Crystal; Symmetry; System; Theory; Remark; Result
Ta; Im-3m; Al on Ta's site at the 1/2⟨111⟩ edge dislocation, Burgers vector b = 1/2⟨111⟩, ξ = ⟨112⟩, glide on (110), linear defect density of 1 per 8.0 Å; RPBE on PBEsol geometries; the same calculation in r2SCAN missed its lab check; defect–dislocation binding energy, positive for attraction 0.46 eV
amorphous In-Zn-O with In:Zn = 1:3; -; "In atom (bonded to 5 O; 2.68 Å from the defect) at interstitial H (charge +1; as a hydroxyl; nearest metals Zn at 2.2 Å, Zn at 2.5 Å, In at 2.7 Å, In at 2.8 Å and Zn at 2.8 Å)"; DFT-r2SCAN; "such values missed their lab check, which had only other elements; a learned potential made the glass"; "nuclear quadrupole interaction constant C_Q(¹¹⁵In) -228 MHz; EFG asymmetry parameter η 0.57"
HCl-treated Si(111) (starting termination of one H per top Si, uptake of 2.6 HCl per nm²); -; recoil ejection of Cl from the surface, kick along the outward normal to the Cl atom, which has 1 Cl-Si bond to the surface and is outermost, 1.15 nm² cell at 0 K, one trajectory after a recoil of 3.997 eV, the departing fragment being the kicked atoms with any ligands that hung on them, less any that have broken away; r²SCAN molecular dynamics; -; "normal-component kinetic energy of the leaving fragment at 12.9 fs 3.43 eV; normal-component kinetic energy of the leaving fragment at 23.67 fs 2.55 eV; normal-component kinetic energy of the leaving fragment at 39.07 fs 1.37 eV; normal-component kinetic energy of the leaving fragment at 65.47 fs 0.32 eV; normal-component kinetic energy of the leaving fragment at 98.47 fs 0.29 eV; normal-component kinetic energy of the leaving fragment at 212.87 fs 0.15 eV"
interstitial Na near the interface of amorphous SiO2 on amorphous InGaZnO4; -; 1.7 Å into the amorphous SiO2 from interface 2, bonded to 5 O at charge +1; HISS; "one site in one model; shallow levels aren't counted"; q for E_VBM ≤ EF ≤ E_CBM in a-InGaZnO4 1 e
hexagonal La2O3; -; complex of La-site Al and La-site Al, charge +1, spin 1/2, about C1 symmetry, nucleus: La with 7 O at 2.35 to 2.88 Å, 2.75 Å from the atom with the most spin, mean of 2 alike; DFT-HSE06; the isotropic part lacks core polarization; "¹³⁹La Fermi contact hyperfine coupling -14.6 MHz; anisotropic ¹³⁹La hyperfine coupling constant b (A∥ = a + 2b) -1.02 MHz"
amorphous In-Ga oxide (In:Ga = 3:1); -; "In atom (bonded to 5 O; to 6 O without the defect; 3.87 Å from the defect) at interstitial H (charge -1; as H on metal; nearest metals In at 1.8 Å, In at 2.0 Å, Ga at 2.9 Å, In at 3.1 Å and In at 3.3 Å)"; DFT-r2SCAN; "not checked against measurements; a learned potential made the glass; usually not the lowest form at this charge; without the cell's charged background, about 0.2 eV higher per unit of positive charge; with the core hole its sign may differ"; "initial-state ΔBE(In 1s) vs. the In mean in the defect-free film -0.05 eV; initial-state contribution to the In 1s binding energy shift, referenced to the same atom with no defect present 0.07 eV"
V2AlC; P63/mmc; B trapped at a vacancy of Al, B next to 6 V and 6 Al; PBEsol on rescaled r²SCAN geometries; not checked against measurements; "ZPE-uncorrected E_bind(B_i–vacancy) with attraction taken as positive 2.70 eV; zero-point-corrected vacancy binding energy E_bind of interstitial B (ZPE from r2SCAN, positive when binding is favorable) 2.76 eV"
the transition state of the gas-phase ligand exchange RhH(CO)4 + In(CH3)3 → Rh(CH3)(CO)4 + InH(CH3)2; -; singlet path; ωB97X-D3(BJ); -; "length of the forming In–H bond 1.81 Å; MBO of the forming In–H bond 0.60"
BCl3 on clean β-Si3N4(10-10); -; coverage 0.76 per nm², reacted: split into BCl2 (on N) and Cl (on Si), 1 B-Cl bond opened; ωB97M-V//r²SCAN+rVV10; "not checked against measurements; other products may be lower"; reaction energy for chemisorption from the gas, with reaction at the surface (negative = exothermic) -4.72 eV
bare (111)-oriented nickel surface; -; ordered monolayer of the thiol C12H26S (R-SH → RS* + ½ H2, R = dodecyl), surface density 3.85 molecules per nm², 1 in each cell; rev-vdW-DF2; -; "number of gauche defects in the chains 0 per cell; mean molecule–substrate bond count 3 per molecule; average S–Ni bond length (molecule–surface) 2.19 Å"
SiF3-SiH3 + HO2⁻ reaction in water (Si–Si bond oxidation, silicon cluster model); -; stepwise oxidation mechanism, 3 additional explicit waters, etchant concentration 1 mol/L; ωB97M-V/SMD//B3LYP-D4; this method missed its lab check; "ΔE_elec of TS1 (Si–O formation, 2 H transfers) vs. separated reactants -31.0 kJ mol⁻¹; relative electronic energy of the first intermediate (adduct, separated reactants = 0) -134.5 kJ mol⁻¹; electronic energy of the second transition state relative to the separated reactants (Si-O forms and 3 H transfers) -60.8 kJ/mol; electronic energy of the second intermediate (adduct) relative to the isolated reactants -105.2 kJ mol⁻¹; ΔEel of the Si–O bond-breaking transition state TS3 vs. separated reactants -102.1 kJ mol⁻¹"
CoAl; Pm-3m; under uniaxial strain perpendicular to (111), in-plane lattice parameters fixed; DFT-r2SCAN; run without spin, though a magnetic state lies lower at the highest stress; volume change at 36% tensile strain 36.0 %
monoclinic ZrO2; P21/c; complex of Zr-site Sr and Zr-site Nb, charge -2, spin 1/2, about C1 symmetry, nucleus: Zr with 7 O at 2.06 to 2.27 Å, 3.41 Å from the atom with the most spin; DD-PBE0 on HSE06 geometries; "hardly checked against measurements for such a metal; the isotropic part lacks core polarization"; b(⁹¹Zr) (axial hf coupling, A∥ = a + 2b) -0.47 MHz
Cd substituting for Al at the Σ7 (321)[-111] symmetric tilt grain boundary in fcc Al; -; one cadmium atom for every 0.30 nm² of grain boundary, elongated normal to it at 0 K with transverse dimensions constrained, 52-site bicrystal of least width 4.9 Å, boundaries separated by 14 Å, strain based on the clean bicrystal's length, positive values tensile; DFT-r2SCAN; -; "stress along the loading direction at 13.5% strain 5.6 GPa; stress along the loading direction at 18% strain 6.0 GPa; stress along the loading direction at 21% strain 6.9 GPa"
GaSb; F-43m; [100] compression with full transverse and shear relaxation; DFT-r2SCAN; -; "[010] lateral strain at a longitudinal compressive strain of 0.8% 0.2 %; [010] lateral strain at a longitudinal compressive strain of 2% 0.6 %; [010] lateral strain at a longitudinal compressive strain of 4% 1.3 %; [010] lateral strain at a longitudinal compressive strain of 6% 2.0 %; [010] lateral strain at a longitudinal compressive strain of 8% 2.8 %; [010] lateral strain at a longitudinal compressive strain of 10% 3.6 %"
alpha-Al2O3; R-3c; F on O's site next to Ga on Al's site, charge 0, spin 1/2, about C1 symmetry, nucleus: O with 3 Al at 1.81 to 1.93 Å and 1 Ga at 2.25 Å, 2.25 Å from the atom with the most spin; DFT-HSE06; this charge is never the stable one; PAW-sphere p spin population of the atom 0.042 electrons